First-principles data

Task: estimate the r²SCAN result for VPd9Cu2 (P4/mmm).
Answer: density of states at the Fermi level 1.05 per eV per atom

Q: What does r2SCAN+rVV10 give for BaPd2Bi2 (I4/mmm)?
A: The ωp is 4.40 eV, the root mean square (RMS) electron velocity on the Fermi surface is 7.18 ×10⁵ m/s, the resistivity–mean free path product (ρλ) is 18.4 ×10⁻¹⁶ Ω m², the minimum plasma frequency is 4.35 eV, the maximum plasma frequency is 4.51 eV and the ρ × λ (best axis) is 18.0 ×10⁻¹⁶ Ω m².